r2SCAN+U gives nickel(II) bromate (space group P3, #143) a B_0 of 34 GPa.

r2SCAN+rVV10 predicts that HfGeSe3 (space group R3m, #160) has a B_0 of 28 GPa.

r2SCAN+U predicts that Cu7LaO12 (space group Im-3, #204) has a B_0 of 198 GPa.

r2SCAN+D4 predicts that GaNbSi (space group Cmcm, #63) has a B_0 of 163 GPa.

In experiments on CdSe (P63mc), the bulk modulus is 53.2 GPa (ultrasonics). r2SCAN+rVV10 gives cubic cadmium(II) selenide (space group F-43m, #216) a B_0 of 54 GPa.

DFT-r2SCAN gives Al3Sc2Nd3O12 (space group Ia-3d, #230) a B_0 of 166 GPa.

DFT-r2SCAN predicts that KY2S3 (space group P-3m1) has a B_0 of 59 GPa.

DFT-r2SCAN predicts that ZnBe3Cu4 (space group P4/mmm, #123) has a B_0 of 149 GPa.

DFT-r2SCAN predicts that Ba3Pb2Si3O11 (space group P-6) has a B_0 of 42 GPa.

r2SCAN+U gives Cr2TiV2O10 (space group P21/m) a B_0 of 129 GPa.

DFT-r2SCAN predicts that BiGd2O2 (space group I4/mmm, #139) has a B_0 of 73 GPa.

r2SCAN+U predicts that ordered Hf0.5Ti0.5O (space group Imm2, #44) has a B_0 of 234 GPa.

DFT-r2SCAN gives AgLaOTe (space group P4/nmm, #129) a B_0 of 67 GPa.

DFT-r2SCAN predicts that Ti4LaBa3O12 (space group P63/mmc, #194) has a B_0 of 164 GPa.

DFT-r2SCAN predicts that Sr2YN2 (space group P-3m1) has a B_0 of 48 GPa.

r2SCAN+U+rVV10 gives Co2BeO4 (space group Pnma, #62) a B_0 of 258 GPa.

DFT-PBEsol predicts that HfTi2Nb3 (space group Cmmm) has a B_0 of 140 GPa.

r2SCAN+rVV10 gives BiYTe (space group I4/mmm, #139) a B_0 of 63 GPa.

DFT-r2SCAN gives Ru7B3 (space group P63mc) a B_0 of 313 GPa.

DFT-r2SCAN predicts that BiMg23La6 (space group Fm-3m, #225) has a B_0 of 40 GPa.

r2SCAN+U predicts that Cu8PbSr3O8 (space group P-1, #2) has a B_0 of 71 GPa.

DFT-PBEsol predicts that Pd3LiH4 (space group Pbam, #55) has a B_0 of 104 GPa.

DFT-r2SCAN predicts that cubic cadmium peroxide (space group Pa-3, #205) has a B_0 of 127 GPa.

DFT-r2SCAN gives Zr3GeN2 (space group P63/mmc, #194) a B_0 of 193 GPa.